Calculated properties

clean amorphous InGaZnO4, N atom (bonded to 2 C and Si, and to Zn of the surface; one of 2 alike) of intact adsorbed SiMe2(NMe2)2, coverage 0.86 per nm²
functional: HSE06 ΔSCF on r²SCAN+rVV10 geometries
remark: its lab check passed, but had no case like this; one small patch, and a learned potential made the glass
N 1s XPS binding energy referred to the vacuum level of the surface before adsorption and calibrated to a single measured peak: 405.92 eV

(0001)-oriented β-Si3N4 with surface concentrations of 6.0 × 10¹⁴ NH2/cm² and 6.0 × 10¹⁴ NH/cm², surface N atom (bonded to 2 H and Si; accepting an H bond from N; level with the surface's top heavy atom; one of 9 alike)
functional: r²SCAN ΔSCF on r²SCAN+rVV10 geometries
remark: its lab check passed, but had no case like this
N 1s binding energy (referenced to the vacuum level, calibrated to one measured line): 402.16 eV
N 1s binding energy shift relative to the substrate peak: 1.74 eV
N 1s core-level shift excluding final-state screening, relative to the same line of the substrate: 0.74 eV
final-state (screening) contribution to the N 1s binding energy shift from the substrate line: 1.00 eV

hydroxylated (001) face of anatase-phase TiO2 bearing 4.7 terminal OH groups per square nanometer, N atom (in C11H24HfN3; bonded to 2 C and Hf; N-C 1.44 to 1.45 Å, N-Hf 2.01 Å) of reacted HfCp(NMe2)3 (turned into C11H24HfN3 (with H from the slab, on O)), coverage 0.78 per nm²
functional: r²SCAN ΔSCF on r²SCAN+rVV10 geometries
remark: its lab check passed, but had no case like this; the real surface's full reconstruction is left out; other products may be lower
N 1s XPS binding energy referred to the vacuum level of the surface before adsorption and calibrated to a single measured peak: 402.71 eV

clean RuAl(110), N atom (bonded to 2 C and Si, and to Ru of the surface) of intact adsorbed SiMe3(NMe2), coverage 1.00 per nm²
functional: RPBE ΔSCF on r²SCAN+rVV10 geometries
remark: its lab check passed, but had no case like this
binding energy of the N 1s photoemission line (zero at the Fermi level, calibrated using one measured line): 399.34 eV

pristine (001) facet of C54-type TiSi2, N atom (in C12H29N3Ta; bonded to 2 C and Ta) of reacted Ta(NtBu)(NEt2)3 (split into C12H29N3Ta (on Si and Ti) and C4H10N (on Si and Ti)), coverage 0.64 per nm²
functional: PBEsol ΔSCF on r²SCAN+rVV10 geometries
remark: its lab check passed, but had no case like this; the thin slab distorts; the surface is metastable, as it has a lower form; other products may be lower
binding energy of the N 1s photoemission line (zero at the Fermi level, calibrated using one measured line): 398.26 eV

silanol-terminated SiO2 (α-cristobalite, (101) face) with 4.9 single ≡Si–OH sites per nm², N atom (in a molecule with no bond to the surface; bonded to H, C and Si; accepting an H bond from O, donating an H bond to O; one of 2 alike) of intact adsorbed SiH2(NHtBu)2, coverage 0.61 per nm²
functional: HSE06 ΔSCF on r²SCAN+rVV10 geometries
remark: its lab check passed, but had no case like this
N 1s XPS binding energy referred to the vacuum level of the surface before adsorption and calibrated to a single measured peak: 404.19 eV

clean TiN(100), surface N atom (bonded to 5 Ti, and to Si of the adsorbate; level with the adsorbate-free surface's top heavy atom) beside intact adsorbed SiH4, coverage 0.86 per nm²
functional: RPBE ΔSCF on r²SCAN+rVV10 geometries
remark: its lab check passed, but had no case like this
binding energy of the N 1s photoemission line (zero at the Fermi level, calibrated using one measured line): 397.48 eV
N 1s binding energy shift relative to the substrate peak: 0.26 eV

gaseous (tert-butyl)tris(dimethylamido)tin (Sn(tBu)(NMe2)3), N atom (bonded to 2 C and Sn; one of 3 alike), isolated molecule
functional: HSE06 ΔSCF on r²SCAN+rVV10 geometries
N 1s binding energy (referenced to the vacuum level, calibrated to one measured line): 403.23 eV
ΔEB(N 1s) relative to N bound to 3 H in NH3(g): -2.29 eV

bare CoSi2(111), ending in a Si-Co-Si trilayer, N atom (in C6H18N3Sn; bonded to 2 C and Sn) of reacted Sn(NMe2)4 (split into C6H18N3Sn (on Co and Si) and C2H6N (on Si)), coverage 0.91 per nm²
functional: PBEsol ΔSCF on r²SCAN+rVV10 geometries
remark: its lab check passed, but had no case like this; other products may be lower; the hole is probably overscreened in this small cell
binding energy of the N 1s photoemission line (zero at the Fermi level, calibrated using one measured line): 398.38 eV

bare MgO(100), N atom (bonded to 3 H, and to Mg of the surface) of intact adsorbed NH3, coverage 0.71 per nm²
functional: HSE06 ΔSCF on r²SCAN+rVV10 geometries
N 1s XPS binding energy referred to the vacuum level of the surface before adsorption and calibrated to a single measured peak: 405.32 eV

bare (110)-oriented tungsten surface, N atom (in C5H16NSi2; bonded to H and 2 Si, and to W of the surface) of reacted SiMe3(NHSiMe3) (split into C5H16NSi2 (on W) and CH3 (on W)), coverage 0.88 per nm²
functional: r²SCAN ΔSCF on r²SCAN+rVV10 geometries
remark: its lab check passed, but had no case like this; other products may be lower
binding energy of the N 1s photoemission line (zero at the Fermi level, calibrated using one measured line): 398.26 eV

amorphous ZrO2 layer between (001)-oriented TiN electrodes with an additional 5.2 oxygen atoms per square nanometre, N atom (bonded to 6 Ti at 2.11 to 2.23 Å; 2.2 Å into the electrode from the electrode's outer plane) in a stack
functional: LAK ΔSCF on r²SCAN geometries
remark: atoms' shifts narrowly missed their lab check; one small model of the interface
nitrogen 1s photoelectron binding energy Eb below the Fermi level, calibrated to one experimental reference line: 396.86 eV
N 1s binding energy shift relative to the average peak position in the electrode interior: -0.36 eV

amorphous HfO2 layer between (111)-oriented TiN electrodes with an additional 5.2 oxygen atoms per square nanometre, mean line of the regular N atoms inside the electrode in a stack
functional: PBEsol ΔSCF on r²SCAN geometries
remark: one small model of the interface; the stack has a lower, rebuilt form
nitrogen 1s photoelectron binding energy Eb below the Fermi level, calibrated to one experimental reference line: 397.32 eV

bare (110)-oriented molybdenum surface, N atom (in N2; bonded to N, and to 3 Mo of the surface; one of 2 alike) of reacted N2O (split into N2 (on Mo) and O (on Mo)), coverage 0.89 per nm²
functional: r²SCAN ΔSCF on r²SCAN+rVV10 geometries
remark: other products may be lower
binding energy of the N 1s photoemission line (zero at the Fermi level, calibrated using one measured line): 398.29 eV

dielectric stack of HfO2 on nitrided SiO2 on the (001) surface of silicon, N atom (bonded to 2 Si at 1.67 to 1.74 Å and 1 Hf at 2.22 Å; 0.1 Å into the amorphous HfO2 from the SiO2/HfO2 interface nearest the channel's lower face) in a stack
functional: PBEsol ΔSCF on HSE06 geometries
remark: atoms' shifts narrowly missed their lab check; one small model of the interface; a final state kept from drawing electrons into an empty level
N 1s binding energy relative to the Si valence band maximum, calibrated to one experimental peak: 397.13 eV

gaseous N,N'-diisopropyl-N'',N''-dimethylguanidine (Hguan), N atom (bonded to 3 C), isolated molecule
functional: PBEsol ΔSCF on r²SCAN+rVV10 geometries
N 1s binding energy (referenced to the vacuum level, calibrated to one measured line): 404.84 eV
ΔEB(N 1s) relative to N bound to 3 H in NH3(g): -0.68 eV

H/Si(100)-(2×1) (1 ML, one H per dimer atom), N atom (in C6H18N3Sn; bonded to 2 C and Sn; one of 3 alike) of reacted Sn(NMe2)4 (split into C6H18N3Sn (on Si) and C2H6N (on Si)), coverage 0.85 per nm²
functional: r²SCAN ΔSCF on r²SCAN+rVV10 geometries
remark: its lab check passed, but had no case like this; other products may be lower
N 1s XPS binding energy referred to the vacuum level of the surface before adsorption and calibrated to a single measured peak: 402.29 eV

SiO2/Si(001) stack, added N atom (bonded to 2 H at 1.01 Å and 1 Si at 1.71 Å; 2.7 Å into the amorphous SiO2 from the interface) at a Si dangling bond (backed by three O) with added NH2 (charge 0; 2.7 Å into the amorphous SiO2 from the interface) in a stack
functional: r²SCAN ΔSCF on HSE06 geometries
remark: atoms' shifts narrowly missed their lab check; one small model of the interface
N 1s binding energy relative to the Si valence band maximum, calibrated to one experimental peak: 398.90 eV

bare Cu(111), N atom (bonded to 2 H and C, and to Cu of the surface) of intact adsorbed MeNH2, coverage 1.14 per nm²
functional: PBEsol ΔSCF on r²SCAN+rVV10 geometries
remark: its lab check passed, but had no case like this
binding energy of the N 1s photoemission line (zero at the Fermi level, calibrated using one measured line): 399.85 eV

bare (111)-oriented iridium surface, N atom (in C6H14NSi; bonded to 2 C and Si) of reacted SiH3(NiPr2) (split into C6H14NSi (on Ir) and 3 × H (on Ir)), coverage 0.98 per nm²
functional: r²SCAN ΔSCF on r²SCAN+rVV10 geometries
remark: its lab check passed, but had no case like this; other products may be lower
binding energy of the N 1s photoemission line (zero at the Fermi level, calibrated using one measured line): 397.92 eV

OH-terminated m-HfO2(-111) (terminal OH: 2.3 nm⁻², bridging OH: 2.3 nm⁻²), N atom (in C4H13HfN2; bonded to 2 C and Hf, and to Hf of the surface) of the adsorbed product of the step O-Hf(NMe2)3* → O-HfH(NMe2)2* + MeN=CH2 (earlier: Hf(NMe2)4 binds at O-H and loses NMe2 as HNMe2), coverage 0.76 per nm²
functional: PBEsol ΔSCF on r²SCAN+rVV10 geometries
remark: its lab check passed, but had no case like this; the product may have lower forms
N 1s XPS binding energy referred to the vacuum level of the surface before adsorption and calibrated to a single measured peak: 403.25 eV

a-HfO2/a-SiO2 between TiN(001) electrodes with 1.7 extra O atoms per nm², N atom (bonded to 6 Ti at 2.11 to 2.16 Å; 4.2 Å into the electrode from the electrode's outer plane against the amorphous HfO2) in a stack
functional: PBEsol ΔSCF on r²SCAN geometries
remark: atoms' shifts narrowly missed their lab check; one small model of the interface
nitrogen 1s photoelectron binding energy Eb below the Fermi level, calibrated to one experimental reference line: 397.40 eV
N 1s binding energy shift relative to the average peak position in the electrode interior: 0.00 eV
initial-state ΔBE(N 1s) vs. mean line in the electrode interior: 0.00 eV
total minus initial-state N 1s core-level shift, both referenced to the mean line inside the electrode: 0.00 eV

bare (0001)-oriented cobalt surface, N atom (in C6H18N3Si; bonded to 2 C and Si) of reacted SiH(NMe2)3 (split into C6H18N3Si (on Co) and H (on Co)), coverage 1.19 per nm²
functional: RPBE ΔSCF on r²SCAN+rVV10 geometries
remark: its lab check passed, but had no case like this; other products may be lower; the hole is probably overscreened in this small cell
binding energy of the N 1s photoemission line (zero at the Fermi level, calibrated using one measured line): 398.46 eV

bare (0001)-oriented ruthenium surface, N atom (bonded to H, C and N, and to Ru of the surface) of intact adsorbed 1,2,4-triazole, coverage 0.99 per nm²
functional: RPBE ΔSCF on r²SCAN+rVV10 geometries
remark: its lab check passed, but had no case like this
binding energy of the N 1s photoemission line (zero at the Fermi level, calibrated using one measured line): 400.61 eV